Within DFT-r2SCAN, an O atom (bonded to 2 In, 1 Ga and 1 Zn; 3.88 Å from the defect) at an O vacancy (charge 0; the missing O was bonded to 1 In, 1 Ga and 2 Zn; nearest metals Zn at 1.8 Å, Ga at 1.9 Å, In at 2.0 Å, Zn at 2.5 Å and Zn at 3.7 Å) in amorphous phase of InGaZnO4 (270 K/ps quench) (remark: not checked against measurements; a learned potential made the glass; with the core hole its sign may differ) is found to have an initial-state O 1s core-level binding energy shift relative to the O average in the defect-free film of 0.30 eV and an O 1s binding energy shift in the initial-state approximation, relative to the same atom without the defect of -0.05 eV.
Hydrogen at an interstitial site adjacent to a carbon-on-oxygen substitution in alpha-quartz silicon dioxide in No. 154 (charge 0, spin 1/2, about C1 symmetry, nucleus: O with 2 Si at 1.61 Å, 3.3 Å from the atom with the most spin) was studied in r2SCAN on HSE06 geometries (remark: in a test radical the isotropic part was over 25% off the all-electron value), where its ¹⁷O isotropic hyperfine coupling constant equals -5.60 MHz and its electron–nuclear dipolar coupling constant T for ¹⁷O (A∥ = A_iso + 2T) equals -1.32 MHz.
Within r2SCAN+rVV10, a slab model of the orthorhombic Pca21 HfO2 (101) surface (free-standing, 8 cation layers) (polar axis c, in-plane lattice relaxed, with areas as cut, with 1 × (OH⁻ added on the positive face and H⁺ added on the negative face) per 36 Å² cell) (remark: not checked against measurements) is found to have a lower principal in-plane strain from the bulk's lattice (positive if tensile) of -2.86 %, a higher principal in-plane strain from the bulk's lattice (positive if tensile) of 0.96 % and an energy gained by relaxing the in-plane lattice of 25.0 meV per cation.